[HSE] copper aluminum diselenide (space group Pmc21): calculated band gap Eg = 2.08 eV; vs observed: CuAlSe2 (chalcopyrite, I-42d): band gap 2.67 eV
[HSE] MgBe4Se2S3 (space group Cmc21): calculated direct gap Eg^dir = 4.45 eV
[r²SCAN] PbSn9O20 (space group P2/m): electronic part of the relative permittivity at the r²SCAN level = 4.30
[r²SCAN] barium pyroborate (space group P21/c): crystal density = 4.38 g/cm³
[r²SCAN] Tl2TiF6 (space group P63mc): crystal density = 6.28 g/cm³, energy above the lowest-energy combination of other phases = 8 meV atom⁻¹, cohesive energy (E_coh) = 4.56 eV per atom
[r²SCAN] Ti12Pt2Au4C9 (space group R-3m), (0001) surface: surface formation energy = 0.84 J/m²
[r²SCAN] Hf2Ta4C5 (space group C2): V/N = 12.5 Å^3/atom
[r²SCAN] V5Si6As4 (space group Cmm2): V/N = 14.1 Å^3/atom
[r²SCAN] Ta3Co3GaSiAs (space group C222): crystal density = 11.01 g/cm³, energy above the lowest-energy combination of other phases = 26 meV atom⁻¹, cohesive energy (E_coh) = 5.89 eV per atom
[GGA-PBEsol] ScIn3S6 (space group R3): net spin moment = 0.00 μB per atom
[r2SCAN+rVV10] Pt2BP7F24 (10-10) (space group R3m): surface formation energy = 0.11 J/m²
[r²SCAN] manganese aluminum (space group I41/amd): net spin moment = 1.50 μB per atom
[r²SCAN] NaLi2Hg2Zn7In3S15 (space group Cm): crystal density = 4.66 g/cm³, cohesive energy (E_coh) = 3.13 eV per atom
[r²SCAN] Cs2Ba2Zn3P4 (0001) (space group P-3m1) (remark: may be polar): surface formation energy = 0.72 J/m²
[r²SCAN] Ni4SnGe (space group P21/m), (210) surface, no spin: work function φ = 4.72 eV
[r2SCAN+rVV10] VSb2I2 (space group P-3m1), (0001) surface: surface formation energy = 0.12 J/m²
[RPBE] Ir3Pd13Sb16 (space group P2/m), (102) surface: DFT (RPBE) adsorption energy for H* = 0.23 eV, DFT (RPBE) adsorption energy for S* = 0.01 eV, RPBE adsorption energy difference E_ads(H) − E_ads(S) = 0.22 eV
[r²SCAN] Ti12Ta8PdPt2Au9C16 (space group P-3m1): net spin moment = 0.00 μB per atom
[HSE] Ba12Lu22AgScO48 (space group P1): calculated Eg (with SOC) = 1.71 eV
[r2SCAN, against HSE06's band edges] RaGeSi5N8 (space group Pmn21), B substitutional on Si (BSi): deepest defect transition level, from the nearer of the VBM and CBM = 1.76 eV, EA − EV = 2.03 eV
[r²SCAN] Pd6SiAs (110) (space group Pmc21): work function φ = 4.80 eV
[r²SCAN] La6Th2O8Te5 (space group I4/mmm): V/N = 22.4 Å^3/atom
[r2SCAN+rVV10] Ta8Nb8PbSe7 (space group P4mm): G-modulus = 54 GPa, Young modulus = 134 GPa
[r²SCAN] YCo (space group P63/mmc): formation energy from the elements = -0.12 eV per atom
[r²SCAN] CuGe7V8O32 (space group Cm): V/N = 9.6 Å^3/atom
[r²SCAN] PbSbF7 (space group P21): crystal density = 5.54 g/cm³, energy above the lowest-energy combination of other phases = 24 meV atom⁻¹, cohesive energy (E_coh) = 3.83 eV per atom
[r²SCAN] Sr3GeO (space group R-3) (remark: the magnetic order is undecided): net spin moment = 0.00 μB per atom
[r²SCAN] niobium phosphide (space group P63/mmc): G-modulus = 69 GPa, Young modulus = 184 GPa
[r²SCAN] Ti2B (space group Fm-3m) (remark: the magnetic order is undecided): net spin moment = 0.00 μB per atom
[r²SCAN] Ca2DyTaO6 (space group P21/c): crystal density = 6.60 g/cm³, energy above the lowest-energy combination of other phases = 4 meV atom⁻¹
[r2SCAN+U+rVV10] CuGa2Si4O12 (space group C2): crystal density = 3.81 g/cm³, energy above the lowest-energy combination of other phases = 38 meV atom⁻¹
[HSE] Ba2IrNbO6 (space group Fm-3m): net spin moment = 0.00 μB per atom